First-principles data

Calculations on Al substituting for Cu at the (112)[1-10] symmetric tilt grain boundary in θ-CuAl2 (one antisite atom per 0.83 nm²) with PBEsol (remark: not checked against measurements; the fracture surfaces are metastable) yield a ΔW_sep per antisite atom (Rice-Wang, negative for embrittlement), antisite atom at its as-cleaved position of -0.30 eV.

Calculations on a C atom (bonded to 3 H and Si; one of 6 alike) of intact adsorbed SiMe3(NHSiMe3) on clean (0001)-oriented α-Al₂O₃ surface (at a coverage of 0.73/nm²) with PBEsol ΔSCF on r2SCAN+rVV10 geometries (remark: not checked against measurements) yield a core-level C 1s binding-energy shift (relative to C bonded to 3 H and Si in gaseous SiMe3(NHSiMe3)) of -0.41 eV.

With HSE06, we obtain for V_O with added N near the a-SiO₂/a-InGaZnO₄ interface (1.2 angstroms inside the InGaZnO₄ (amorphous) from interface 2) (remark: one site in one model; this method missed its lab check) an A_iso(14N) of the atom with the highest spin population, q = 0 of 30.9 MHz.

Calculations on an O atom (bonded to 3 Ga at 1.84 to 1.91 Å) in amorphous In-Ga-Zn-O (In:Ga:Zn = 1:4:1) (sample 2, generated by quenching, no defect introduced) with r2SCAN (remark: such values missed their lab check; a learned potential made the glass) yield a ¹⁷O QCC (C_Q) of 5.62 MHz and an asymmetry ηQ of the quadrupole coupling tensor of 0.34.

With PBEsol, we obtain for BaHg₂Tl₂ [P4₂/mnm, no. 136] (r2SCAN-relaxed structure) a Fermi velocity averaged over the Fermi surface of 4.77 ×10⁵ m/s.

Calculations on the second intermediate in the aqueous cleavage of the Si-N bond of Si(NH2)3-NHSi(NH2)3 (a cluster model of silicon nitride) by acid hydrolysis with H3O⁺ (3 further explicit waters, etchant at 1 mol/L, associative path; at this point: adduct) with B3LYP-D4/C-PCM yield a Si–N(leaving group) distance of 1.765 Å, a d(Si–O) of the new bond of 1.732 Å and an entering group–reaction centre–leaving group bond angle of 96 degrees.

Calculations on the reaction CHOH* → COH* + H* on Si-terminated MnP-type RhSi(011) (axes b < a < c) with harmonic transition-state theory on r2SCAN+rVV10//rev-vdW-DF2 (remark: the same calculation in rev-vdW-DF2 missed its lab check on barriers) yield a log10 of the rate constant of the forward reaction in s⁻¹ at 200 °C of -0.9, a log10 of the rate constant of the forward reaction in s⁻¹ at 300 °C of 1.5, a log10 of the rate constant of the forward reaction in s⁻¹ at 400 °C of 3.3 and a log10 of the site-normalized backward rate constant in s⁻¹ at unit coverages, 300 °C of 7.5.

With HSE06 ΔSCF on r2SCAN+rVV10 geometries, we obtain for an N atom (bonded to N and C, and to Si of the surface) of intact adsorbed benzotriazole on clean (100) surface of silicon with p(2×2) ordering of buckled dimers (at a coverage of 0.85/nm²) (remark: not checked against measurements; less sure, as electrons probably drifted into a level that the hole pulls down) a core-level N 1s binding-energy shift (relative to N bonded to N and C in gaseous benzotriazole) of 0.94 eV.

Calculations on cubic rocksalt (B1) AlN with 33.3% indium substitution on the cation sublattice (σ = 0, single SQS configuration, Al₃₂In₁₆N₄₈) with HSE06 on r2SCAN+rVV10 geometries (remark: the same calculation in r2SCAN+rVV10 missed its lab check) yield a total energy relative to the wurtzite structure of 560.3 meV per formula unit.

Calculations on the first transition state in the aqueous cleavage of the Si-N bond of Si(NHSiH3)3-NH2 (a cluster model of silicon nitride) by water (helped by acetic acid) (3 further explicit waters, etchant at 1 mol/L, associative path; at this point: Si-O forms) with B3LYP-D4/C-PCM yield a Si–N(leaving group) distance of 1.916 Å, a magnitude of the unstable-mode frequency of 71 1/cm, a forming Si–O bond distance of 2.242 Å and an angle between the forming bond and the leaving-group bond of 177 degrees.

With r2SCAN-D4//PBE0-D3(BJ), we obtain for the gas-phase reaction Bi(NEtMe)3 → BiH(NEtMe)2 + MeN=CHMe (remark: not checked against measurements) a single-step enthalpy barrier at 298 K of 166.2 kJ mol⁻¹.

Calculations on a Mg dopant on a Si site next to K at an interstitial site in quartz (silica) [P3₂21, no. 154] (charge -1, atom: O with 1 Si at 1.55 Å, 1 Mg at 1.87 Å and 1 K at 2.82 Å, 1.9 Å from the defect) with r2SCAN yield a net Bader charge on O in the ground state of -1.59 e and a Bader charge difference Δq of O (defective minus pristine crystal) of 0.03 e.

Calculations on the formation of Co(SiH₂Cl)Cl(CO)₃ from Co(CO)₃ and SiH₂Cl₂ by gas-phase oxidative addition with ωB97M-V//ωB97X-D3(BJ) yield a κ_Eckart (highest TS, 100 °C) of 1, a κ_Eckart (highest TS, 200 °C) of 1, a κ_Eckart (highest TS, 300 °C) of 1 and a κ_Eckart (highest TS, 400 °C) of 1.

With HSE06, we obtain for one added water molecule (whole or as two hydroxyls) in amorphous InGaZnO4 of low density (5.24 g/cm³) (at a site beside a void where it rests at charge 0 as two hydroxyls, with O bonded to Zn at 2.11 Å, In at 2.19 Å, Zn at 2.23 Å, and O bonded to Zn at 1.95 Å, Zn at 1.95 Å) (remark: a learned potential made the glass; not checked against measurements, and a related check on crystals missed; one site in one model) an energy of two hydroxyls relative to the intact molecule of -0.23 eV.

Calculations on scission of surface-bound IrH(CO)₂ into surface-bound IrH(CO) and CO on Ir(111) with rev-vdW-DF2 (remark: this method missed its lab check) yield a forward barrier Ea,fwd, referenced to the adsorbed reactant of 0.25 eV.

Calculations on dissociative electron capture by gaseous GeHCl₂ to give GeHCl + Cl⁻ with B2GP-PLYP-D3(BJ)//ωB97X-D3(BJ) (remark: not checked against measurements) yield a thermodynamic threshold energy at 0 K of -0.94 eV.